Crystal & Space group & Theory & Volume [Å³ per atom] \\
\hline
YCuAl₅ & P4/mmm & BLYP & 18.9 \\
Ga₂Al₂PSbAs₂ & Fmm2 & HSE & 23.6 \\